The (10-10) face of AuCuIn<sub>2</sub> (P-3m1) (3.6-Å-thick slab) was studied in PBEsol, where its mean distance to the nearest neighbour equals 2.605 Å, its distance between the film's outermost nuclei equals 1.917 Å and its shortest distance between two atoms equals 2.605 Å.
Within PBE, the (010) face of GeSnO<sub>4</sub> (Cmmm) (10.0-Å-thick slab) is found to have a mean distance to the nearest neighbour of 1.957 Å, a distance between the film's outermost nuclei of 9.130 Å and a shortest distance between two atoms of 1.871 Å.
The (110) face of Al<sub>2</sub>Ru (Fm-3m) (12.2-Å-thick slab) was studied in LDA, where its mean distance to the nearest neighbour equals 2.464 Å, its distance between the film's outermost nuclei equals 10.31 Å and its shortest distance between two atoms equals 2.428 Å.
Within PBEsol, the (110) face of niobium monophosphide (I4<sub>1</sub>md) (5.9-Å-thick slab) is found to have a mean distance to the nearest neighbour of 2.451 Å, a distance between the film's outermost nuclei of 4.767 Å and a shortest distance between two atoms of 2.363 Å.
A sheet of AsSbCl3I3 (P3) (1 layer) was studied in r²SCAN+D3(BJ), where its mean distance to the nearest neighbour equals 2.498 Å, its height between the outermost atoms equals 3.393 Å and its lattice constant a equals 7.369 Å.
Within PBE+D3(BJ), an isolated sheet of InSbSe<sub>3</sub> (R3m) (number of layers: 2) is found to have a mean distance to the nearest neighbour of 2.771 Å, a height between the outermost atoms of 15.83 Å and a mean spacing of the layers of 9.259 Å.
The (010) surface of TiVCo2Si2 (P21/m) (7.2 Å film) was studied in LDA, where its mean distance to the nearest neighbour equals 2.273 Å, its distance between the film's outermost nuclei equals 5.747 Å and its shortest distance between two atoms equals 2.184 Å.
The (001) face of disilicon carbide (Fd-3m) (6.1-Å-thick slab) was studied in PBEsol, where its mean distance to the nearest neighbour equals 1.980 Å, its distance between the film's outermost nuclei equals 3.968 Å and its shortest distance between two atoms equals 1.974 Å.
Within PBE, the (111) face of wolfram (Im-3m) (6.4-Å-thick slab) is found to have a mean distance to the nearest neighbour of 2.643 Å, a distance between the film's outermost nuclei of 5.101 Å and a shortest distance between two atoms of 2.550 Å.
Within PBEsol, the (110) surface of half-Heusler ScAuSn (F-43m) (4.5 Å film) is found to have a mean distance to the nearest neighbour of 2.687 Å, a distance between the film's outermost nuclei of 2.499 Å and a shortest distance between two atoms of 2.614 Å.
The (11-20) face of CaCdF<sub>4</sub> (R-3m) (3.8-Å-thick slab) was studied in PBEsol, where its mean distance to the nearest neighbour equals 2.217 Å, its distance between the film's outermost nuclei equals 2.187 Å and its shortest distance between two atoms equals 2.200 Å.
A thin film exposing the (010) face of Ni<sub>4</sub>GeSi (approximately 10 Å thick, indexed in the ordered unit cell, with Ti on the outermost Ge sites) was studied in PBEsol, where its mean distance to the nearest neighbour equals 2.304 Å, its height between the outermost atoms equals 9.142 Å and its distance from a replaced site to the nearest atom of the rest of the film equals 2.358 Å.
The (110) face of RuRhAl<sub>2</sub> (P4/mmm) (6.3-Å-thick slab) was studied in PBEsol, where its mean distance to the nearest neighbour equals 2.547 Å, its distance between the film's outermost nuclei equals 4.198 Å and its shortest distance between two atoms equals 2.524 Å.
Within PBE, the (100) surface of HfTiO4 (Pmn21) (5.9 Å film) is found to have a mean distance to the nearest neighbour of 1.844 Å, a distance between the film's outermost nuclei of 5.169 Å and a shortest distance between two atoms of 1.810 Å.
Within PBE, the (100) surface of Pd2Ni3 (C2/m) (3.7 Å film) is found to have a mean distance to the nearest neighbour of 2.503 Å, a distance between the film's outermost nuclei of 2.848 Å and a shortest distance between two atoms of 2.499 Å.
Within PBEsol, an isolated sheet of manganese thiophosphate (remark: not the ground state) is found to have a mean distance to the nearest neighbour of 2.143 Å, a height between the outermost atoms of 3.200 Å and a mean distance from S to its nearest neighbour of 2.040 Å.
Within PBEsol, the (11-20) face of ScAl<sub>2</sub>P<sub>3</sub> (P-6m2) (3.6-Å-thick slab) is found to have a mean distance to the nearest neighbour of 2.402 Å, a distance between the film's outermost nuclei of 2.648 Å and a shortest distance between two atoms of 2.363 Å.
The (11-20) face of CdHgS<sub>2</sub> (R3m) (4.1-Å-thick slab) was studied in PBEsol, where its mean distance to the nearest neighbour equals 2.451 Å, its distance between the film's outermost nuclei equals 2.487 Å and its shortest distance between two atoms equals 2.449 Å.
The (11-20) face of CdHgSSe (R3m) (6.4-Å-thick slab) was studied in r²SCAN, where its mean distance to the nearest neighbour equals 2.533 Å, its distance between the film's outermost nuclei equals 4.684 Å and its shortest distance between two atoms equals 2.486 Å.
The (11-20) surface of GaAl4P3Sb2 (R3m) (6.1 Å film) was studied in PBEsol, where its mean distance to the nearest neighbour equals 2.440 Å, its distance between the film's outermost nuclei equals 5.023 Å and its shortest distance between two atoms equals 2.325 Å.
The (100) face of AuCuAl<sub>2</sub> (P2<sub>1</sub>/m) (18.6-Å-thick slab) was studied in PBEsol, where its mean distance to the nearest neighbour equals 2.506 Å, its distance between the film's outermost nuclei equals 17.04 Å and its shortest distance between two atoms equals 2.437 Å.
Within PBE, a thin film exposing the (001) face of PtCu<sub>4</sub> (thickness ≈ 13 Å, indexed as {110} in the underlying cubic cell, Ni substituted for the outermost Cu) is found to have a mean distance to the nearest neighbour of 2.515 Å, a height between the outermost atoms of 11.61 Å and a distance from a replaced site to the nearest atom of the rest of the film of 2.492 Å.
An isolated sheet of HfZr<sub>2</sub>Se<sub>6</sub> (R-3) (1L) was studied in PBE+D3(BJ), where its mean distance to the nearest neighbour equals 2.676 Å, its height between the outermost atoms equals 3.183 Å and its lattice constant a equals 6.488 Å.
Within PBEsol, the (11-20) surface of Al2CTe (R3m) (9.1 Å film) is found to have a mean distance to the nearest neighbour of 2.100 Å, a distance between the film's outermost nuclei of 8.441 Å and a shortest distance between two atoms of 1.850 Å.